Within HSE06, monoclinic Cu2CdGe3S8 (space group C2) is found to have a computed least direct gap of 1.58 eV and a computed band gap with spin-orbit coupling of 1.58 eV. When SiC (cubic, F-43m) is measured, the smallest direct gap is 6.0 eV (300 K). Within HSE06, trigonal silicon carbide (space group P-3m1) is found to have a computed least direct gap of 3.70 eV. rock-salt barium telluride was studied in HSE06, where its computed least direct gap equals 2.72 eV and its computed band gap with spin-orbit coupling equals 2.02 eV. Within r2SCAN, cubic Sr2TiGeO6 (space group Fm-3m) is found to have a computed least direct gap of 3.17 eV. orthorhombic Li3LaAs2 (space group Pmn21) was studied in HSE06, where its computed least direct gap equals 1.59 eV and its computed band gap with spin-orbit coupling equals 1.50 eV. orthorhombic Li3Mn2TaO6 (space group Fddd) was studied in r2SCAN+U, where its computed least direct gap equals 3.20 eV. YZrF7 (space group P21) was studied in HSE06, where its computed least direct gap equals 8.43 eV. Within r2SCAN+rVV10, monoclinic ordered CuAlTe1.5S0.5 (space group C2) is found to have a computed least direct gap of 1.42 eV.